{"formula": "clean TiN(100)", "case": "C atom (bonded to 2 H, C and Si) of intact adsorbed Si(nPr)(OMe)3, coverage 0.56 per nm²", "xc": "RPBE ΔSCF on r²SCAN+rVV10 geometries", "remark": "its lab check passed, but had no case like this; the hole is probably overscreened in this small cell", "core-level C 1s binding energy (from the Fermi level, calibrated to one measured line) [eV]": 285.34}
{"formula": "hexagonal gallium(III) nitride", "case": "Cd_{Ga}-Zn_{Ga} associate, net spin 1 μB at charge -1 and 0 μB at charge -2, in a metastable form at charge -2", "xc": "DD-r²SCAN", "remark": "the pair isn't bound at some charges; such values missed their lab check", "relaxation energy (charge -1, from the geometry of charge -2) [eV]": 0.41, "Huang Rhys factor (charge -1, from the geometry of charge -2)": 9.3, "effective phonon energy (charge -1, along the -1/-2 configuration coordinate) [meV]": 34, "relaxation energy (charge -2, from the geometry of charge -1) [eV]": 0.48, "Huang Rhys factor (charge -2, from the geometry of charge -1)": 10, "effective phonon energy (charge -2, along the -1/-2 configuration coordinate) [meV]": 39}
{"formula": "OH⁻-induced rupture of the Si–C bond of SiF3-CH2Si(OH)3 (a molecular model of SiC or SiCO) in aqueous media", "case": "3 further explicit waters, etchant at 1 mol/L, associative path", "xc": "ωB97M-V/SMD//B3LYP-D4", "remark": "this method missed its lab check", "Gibbs energy barrier at 25 °C (largest rise from the reactants or any minimum reached first, even off the path) [kJ/mol]": 140.9, "log10 of the Eyring rate per bond in s⁻¹ (25 °C, 1 mol/L of etchant)": -11.9, "log10 of the second-order Eyring rate constant per bond in L mol⁻¹ s⁻¹ (25 °C, dilute limit)": -0.3}
{"formula": "antimony-doped diamond (Fd-3m, 0.781% of C sites substituted, 1.4×10²¹ cm⁻³)", "case": "periodic array of neutral dopants, at the undoped r2SCAN lattice, no spin-orbit coupling", "xc": "TASK on r²SCAN geometries", "remark": "the same calculation in HSE06 missed its lab check", "optical effective mass (undoped host with as many electrons in rigid bands) [m_e]": 0.386, "unscreened plasma energy (undoped host with as many electrons in rigid bands) [eV]": 2.22}
{"formula": "amorphous InGaO_x (In/Ga = 3/1)", "case": "In atom (bonded to 5 O; 2.61 Å from the defect) at an O vacancy (charge +2; the missing O was bonded to 3 In and 1 Ga; nearest metals In at 2.0 Å, In at 2.0 Å, Ga at 2.2 Å, In at 2.6 Å and Ga at 3.7 Å)", "xc": "r2SCAN", "remark": "such values missed their lab check, which had only other elements; a learned potential made the glass", "quadrupole coupling C_Q of ¹¹⁵In [MHz]": -151, "field-gradient asymmetry η": 0.29}
{"formula": "Mn in place of Ti paired with a vacancy of O at the head-to-tail 90° domain wall on (101) in tetragonal PbTiO3", "case": "charge 0, defect at (0.5, 0.5, 0.5) and (0.5, 0.5, 0) of the non-polar parent's cell, one defect per 89 Å² of wall", "xc": "r²SCAN+rVV10", "shortest bond of Mn (at its best place at the wall) [Å]": 1.99, "Bader charge of Mn (at its best place at the wall) [e]": 1.52, "magnetic moment of Mn (at its best place at the wall) [μB]": 4.33, "shortest bond of Mn (in its preferred domain) [Å]": 2.00, "Bader charge of Mn (in its preferred domain) [e]": 1.47, "magnetic moment of Mn (in its preferred domain) [μB]": 4.35}
{"formula": "second transition state for cleavage of the Si–O bond in the SiO2 cluster model Si(OSiH3)F2-OSiH3 by HF2⁻ in water", "case": "no further explicit waters, etchant at 1 mol/L, associative path; at this point: Si-F forms and H transfer", "xc": "B3LYP-D4/C-PCM", "Si-O distance (bond to the leaving group) [Å]": 1.663, "magnitude of the imaginary frequency [cm-1]": 640, "Si-F distance (forming bond) [Å]": 2.205, "angle between the forming bond and the bond to the leaving group [degrees]": 166}
{"formula": "a-Ta2O5 (4.7 OH/nm²)", "case": "adsorbed product of the step O-Ti(OiPr)3* + H2O → O-Ti(OH)(OiPr)2* + iPrOH (earlier: Ti(OiPr)4 binds at O-H and loses OiPr as iPrOH), coverage 0.79 per nm²", "xc": "r²SCAN on r²SCAN+rVV10 geometries", "remark": "one small patch, and a learned potential made the glass; the surface is metastable, as it has a lower form; the product may have lower forms", "shift of the vacuum level by the adsorbate (relative to the adsorbate-free surface) [eV]": 0.21}
{"formula": "TaC", "sg": "Fm-3m", "case": "free-standing 0.42 nm diameter [110] nanowire, 4 atoms per repeat, as Ta2C2", "xc": "r2SCAN", "share of the bulk's bonds lost in the ideal cut (bonds of up to 2.68 Å) [%]": 50, "share of undercoordinated atoms in the ideal cut [%]": 100}
{"formula": "interstitial O near the interface of amorphous SiO2 on amorphous InGaZnO4", "case": "1.2 Å into the amorphous InGaZnO4 from interface 1, bonded to 1 In + 1 O at charge +2, bonded to 2 Ga + 1 In at charge -2", "xc": "HSE06", "remark": "one site in one model; includes a wider rearrangement of the stack; the defect moves or rebonds away from this site; not converged with the cell's size; this method missed its lab check", "effective correlation energy U (charge +1) [eV]": 0.15}
{"formula": "reaction NH3* → NH2* + H* on Ru(10-15) precovered with 1.2 DMPD per nm²", "case": "1.69 nm² cell, dmpd: 2,4-dimethylpentadienyl", "xc": "r²SCAN+rVV10//rev-vdW-DF2", "remark": "the same calculation in rev-vdW-DF2 missed its lab check on clean surfaces' barriers; any barrier to entering the layer is left out", "energy of the transition state relative to the gas-phase reactant [eV]": -0.43}
{"formula": "gas-phase reaction CH3CH2NCH2 → C2H5 + CH2N", "xc": "a collision-limit estimate on PBE0-D3(BJ) with Lindemann falloff", "remark": "not checked against measurements", "log10 of an upper bound on the rate constant in s⁻¹ (300 °C, in 100 Pa of N2)": -8.0}
{"formula": "monoclinic ZrO2", "sg": "P21/c", "case": "F on O's site next to Nb on Zr's site, charge +1, spin 1/2, on the O site with 3 Zr at a mean 2.09 Å, about C1 symmetry, nucleus: Zr with 7 O at 2.05 to 2.31 Å, 3.5 Å from the atom with the most spin", "xc": "PBEsol on HSE06 geometries", "remark": "not checked against measurements", "quadrupole coupling eQVzz/h of ⁹¹Zr [MHz]": -27.3}
{"formula": "amorphous InZnO_x (In/Zn = 1/3)", "case": "H atom (of a hydroxyl; nearest O at 0.977 and 1.93 Å; its O has Zn at 2.03 Å (which has 5 O), Zn at 2.19 Å (3 O), Zn at 2.19 Å (5 O)) at interstitial H (charge -1; as a hydroxyl; nearest metals Zn at 2.5 Å, Zn at 2.6 Å, Zn at 2.7 Å, Zn at 2.7 Å and Zn at 2.8 Å)", "xc": "HSE06 on r²SCAN geometries", "remark": "such values missed their lab check, which had only other elements; a learned potential made the glass; it may ionize in a larger cell; metals trap two of the electrons, and in HSE06 such forms are almost never as stable as charge +1; includes a lasting rearrangement of the glass", "quadrupole coupling C_Q of ²H [MHz]": 0.259, "field-gradient asymmetry η": 0.05}
{"formula": "gaseous MoCpMe(CO)", "case": "name: carbonyl(cyclopentadienyl)(methyl)molybdenum", "xc": "CCSD(T)//ωB97X-D3(BJ)", "remark": "not checked against measurements; a ground state's spin is unsure", "vertical ionization energy [eV]": 7.06, "adiabatic ionization energy [eV]": 6.20, "adiabatic electron affinity [eV]": 1.41}
{"formula": "Ge at the Σ5 (210)[001] symmetric tilt grain boundary in fcc Rh", "case": "one solute atom per 0.81 nm²", "xc": "PBEsol", "remark": "only its sign in r2SCAN was checked against measurements", "Rice-Wang change in the work of separation per solute atom (negative if embrittling) (solute left where the cleavage finds it) [eV]": -0.85}
{"formula": "α-quartz silicon dioxide", "case": "F_{O}-S_{O} associate, net spin 1 μB at charge 0 and 0 μB at charge -1, in a metastable form at charge 0", "xc": "DD-r²SCAN", "remark": "it has rearranged away from the named sites; one charge is never the lowest (negative U)", "mass-weighted displacement ΔQ between the charge states (0/-1) [amu^½ Å]": 9.66, "largest displacement of an atom between the charge states (0/-1) [Å]": 0.76}
{"formula": "wurtzite ZnO", "sg": "P63mc", "case": "Ag on Zn's site next to Mg on Zn's site, charge +1, spin 1, about C1 symmetry, nucleus: O with 1 Mg at 1.93 Å, 2 Zn at 1.98 to 2.00 Å and 1 Ag at 2.09 Å, 2.09 Å from the atom with the most spin", "xc": "PBEsol on HSE06 geometries", "remark": "the sign means little, as η is near 1", "quadrupole coupling eQVzz/h of ¹⁷O [MHz]": 2.86}
{"formula": "amorphous InZnO_x (In/Zn = 2/1)", "case": "In atom (bonded to 5 O at 2.07 to 2.26 Å), defect-free, quenched sample 4", "xc": "HSE06 on r²SCAN geometries", "remark": "such values missed their lab check, which had only other elements; a learned potential made the glass; the sign means little, as η is near 1", "quadrupole coupling C_Q of ¹¹⁵In [MHz]": 248}
{"formula": "wurtzite aluminium nitride", "case": "Y_{Al}-V_{N} associate, charge 0, spin 1/2, about Cs symmetry, nucleus: Al with 3 N at 1.86 to 1.93 Å, 2.98 Å from the atom with the most spin, mean of 2 alike", "xc": "PBEsol on HSE06 geometries", "remark": "the isotropic part lacks core polarization", "isotropic ²⁷Al hyperfine coupling a [MHz]": 38.4, "axial ²⁷Al hyperfine coupling b (A∥ = a + 2b) [MHz]": 5.86}
{"formula": "substrate-free film of 6 cation layers cut parallel to (001) from crystalline TiO2 of the α-PbO2 structure type (Pbcn)", "case": "indexed on a 4.5 × 5.5 × 4.9 Å cell, 2×1 cell, with 5 H2O taken up on each face per 50 Å² cell", "xc": "one-shot HSE06 on r²SCAN+rVV10 orbitals and geometries", "remark": "not checked against measurements; some molecules are loosely bound and turn easily; sensitive to the arrangement of H; the k-mesh can miss a band edge", "ionisation energy (mean of both faces) [eV]": 7.41}
{"formula": "alpha-aluminium oxide", "sg": "No. 167", "case": "Ga_{Al}-Mg_{Al} associate, charge +1, spin 1, about C1 symmetry, nucleus: O with 3 Al at 1.86 to 2.04 Å, 6.17 Å from the atom with the most spin", "xc": "HSE06", "isotropic ¹⁷O hyperfine coupling a [MHz]": -22.4, "axial ¹⁷O hyperfine coupling b (A∥ = a + 2b) [MHz]": -52.3, "quadrupole coupling eQVzz/h of ¹⁷O [MHz]": -11.5, "field-gradient asymmetry η": 0.24, "net spin on the atom (in its Voronoi cell) [electrons]": 0.659, "net s spin on the atom (in its PAW sphere) [electrons]": 0.010}
{"formula": "a Si dangling bond (backed by one Ge, one O and one Si) with added F near the interface of SiO2 on Si0.5Ge0.5(001) strained to Si", "case": "0.7 Å into the Si0.5Ge0.5 from interface 2", "xc": "r2SCAN", "remark": "one site in one model; the site was built around H, so may be tight; a lower structure may be missing; not checked against measurements", "binding energy (positive if bound) relative to interstitial F 8.4 Å into the Si0.5Ge0.5 (Fermi level at the VBM of Si0.5Ge0.5) [eV]": 2.92, "binding energy (positive if bound) relative to interstitial F 8.4 Å into the Si0.5Ge0.5 (Fermi level at mid-gap of Si0.5Ge0.5) [eV]": 2.98, "binding energy (positive if bound) relative to interstitial F 8.4 Å into the Si0.5Ge0.5 (Fermi level at the CBM of Si0.5Ge0.5) [eV]": 2.77}
{"formula": "reaction AlH2(Cp)* → AlH2* + (Cp)* on Al-terminated NiAl(100)", "xc": "r²SCAN+rVV10//rev-vdW-DF2", "remark": "the same calculation in rev-vdW-DF2 missed its lab check; an adsorbate's ring lies on the surface, and has nearly left its metal; the barrier may be far too high, as the top wasn't joined to the reactant; no saddle, as the path falls straight to the products", "energy of the proposed path's top above the adsorbed reactant [eV]": 0.48}